Calculated properties

## trigonal Bi2 Fe1 Zr6 (P31m, trigonal), Sn at the Bi position, 1 in 6
DFT-HSE06 results
remark: doubtful: the cells may differ in a second way, such as a distortion that only some of them made, so their differences needn't come from the stated change
DOS near EF (about ±0.4 eV): 0.575 states/eV per atom

## tetragonal Ag2 Be1 Ge1 S4 (I-4, tetragonal)
DFT-r2SCAN results
ΔHf: -0.55 eV/atom

## BiIn3S6 (P21/m)
PET-OMAD-S (machine-learned potential) results
bulk elastic modulus: 31 GPa

## Cu5 Pt6 Sb1, slab model of the (001) surface, about 12 Å thick (on the ordered crystal's own axes), with Ag for the outermost Cu
DFT-PBEsol results
vacuum work function: 5.04 eV

## Fe2PdNi (I4/mmm), (100) surface, 5.4 Å film
DFT-PBEsol results
specific surface energy: 2.46 J/m^2

## trigonal Fe1 K1 Mo2 O8 (P-3m1, trigonal), (10-10) face, 9.8 Å film
HSE12 results
maximum local spin moment: 3.199 μ_B

## NbCoP (Pnma), (100) surface, 6.1 Å film
HSEsol results
remark: doubtful: it includes the strain energy of another functional's geometry
specific surface energy: 3.12 J/m^2

## tetragonal Ni4 Rh5 (I4/mmm, tetragonal), (101) face, 13.2 Å film
HISS results
remark: doubtful: it includes the strain energy of another functional's geometry
specific surface energy: 1.75 J/m^2

## rhombohedral Cu1 Pt3 (R-3m, rhombohedral)
DFT-r2SCAN results
V/N: 14.5 A^3/atom

## rhombohedral Cd1 S5 Se1 Zn5 (R3, rhombohedral), neutral Se antisite on the Zn site (site 2 of 3), 24-atom cell, from the pure elements
DFT-PBEsol results
formation enthalpy: 3.31 eV

## tetragonal Sn1 V1 (I4/mmm, tetragonal), (001) face, 14.8 Å film
BEEF-vdW results
remark: doubtful: it includes the strain energy of another functional's geometry
specific surface energy: 0.56 J/m^2

## rhombohedral Ni1 Pd5 (R32, rhombohedral), (10-10) face, 4.0 Å film
GAM results
vacuum work function: 4.40 eV

## hexagonal Ca2 Mg6 Y1 (P6/mmm, hexagonal)
DFT (LDA) results
remark: doubtful
DOS near EF (about ±0.2 eV): 0.799 states/eV per atom

## orthorhombic ordered Mg0.75Zn0.25Ga (Immm, orthorhombic)
r2SCAN+SOC results
calculated bandgap energy: 0.00 eV

## triclinic Au1 H1 Te1 (P-1, triclinic)
HSE06+D3(BJ) results
DOS near EF (about ±0.4 eV): 0.098 states/eV per atom

## tetragonal Mg1 Sn1 Zr1 (P4/nmm, tetragonal), (001) face, 7.8 Å film
DFT-HSE06 results
vacuum work function: 4.25 eV

## trigonal Cd1 Hg2 S6 Zn3 (P3m1, trigonal)
DFT-HSE06 results
calculated widest DOS gap near the Fermi level EF: 1.380 eV
calculated energy gap between occupied and unoccupied states: 1.380 eV

## monoclinic C8 Hf3 Nb1 Ta4 (P2/m, monoclinic), neutral missing Ta atom (site 1 of 3), 32-atom cell
rev-vdW-DF2 results
DOS near EF (about ±0.4 eV): 0.237 states/eV per atom

## NiAgCu2 (R3m)
EAM (force field) results
V/N: 13.3 A^3/atom

## tetragonal Ga2 Ti1 Zr2 (P4/mbm, tetragonal), (101) face, 5.0 Å film
DFT-PBEsol results
DOS near EF (about ±0.2 eV): 1.067 states/eV per atom
maximum local spin moment: 0.000 μ_B

## orthorhombic Co4 Cu3 Fe1 (Pmmm, orthorhombic)
DFT-r2SCAN results
total magnetic moment per atom: 1.27 μ_B/atom

## Mo2GaB (P63/mmc), (11-20) surface, 6.2 Å film
DFT-r2SCAN results
mean distance to the closest neighbouring atom: 2.249 Å
slab thickness d between the centres of the outermost atoms: 4.984 Å
smallest interatomic separation: 2.112 Å

## UCuGa (P63/mmc), (10-10) surface, 4.0 Å film
PBEsol+SOC results
DOS near EF (about ±0.2 eV): 1.863 states/eV per atom
maximum local spin moment: 2.350 μ_B
largest single-atom μ_orb (magnitude): 1.203 μ_B

## tetragonal Au1 La2 Pd4 Sb3 (P-4m2, tetragonal), neutral interstitial Sb, 30-atom cell, from the pure elements
DFT-r2SCAN results
remark: doubtful: it includes the strain energy of another functional's geometry
formation enthalpy: 2.28 eV

## monoclinic Ba1 Ca1 Fe1 N2 (C2/m, monoclinic)
PBEsol+SOC results
remark: not the ground state
DOS near EF (about ±0.2 eV): 0.320 states/eV per atom
maximum local spin moment: 1.607 μ_B
largest single-atom μ_orb (magnitude): 0.044 μ_B

## hexagonal Cu1 Ge1 U1 (P-6m2, hexagonal), (11-20) face, 10.2 Å film
DFT-PBEsol results
total magnetic moment per atom: 0.88 μ_B/atom

## tetragonal Ni2 Si2 Zr1 (I4/mmm, tetragonal), Fe at the Ni position, 1 in 10
BLYP results
DOS near EF (about ±0.4 eV): 0.603 states/eV per atom

## WC-type tungsten mononitride
BLYP results
DOS near EF (about ±0.4 eV): 0.532 states/eV per atom

## triclinic Ba1 O8 Ru2 (P-1, triclinic), N at the O position (site 3 of 3), 1 in 24
PBEsol+DMFT results
largest long-lived d-shell local moment in the paramagnetic state: 0.593 μ_B
largest instantaneous d-shell moment m_inst: 1.732 μ_B

## tetragonal Cu1 Na5 O2 Te1 (P4/mmm, tetragonal), I at the Te position, 1 in 4
DFT-PBEsol results
remark: doubtful: it includes the strain energy of another functional's geometry
substitutional energy: 0.22 eV

## CaY2Zn2 (P4/mbm), (100) surface, 12.3 Å film
DFT-r2SCAN results
DOS near EF (about ±0.2 eV): 1.055 states/eV per atom

## tetragonal Co5 Fe2 Ti1 (I4/mmm, tetragonal), (100) face, 9.6 Å film
DFT-PBEsol results
remark: doubtful
total magnetic moment per atom: 1.43 μ_B/atom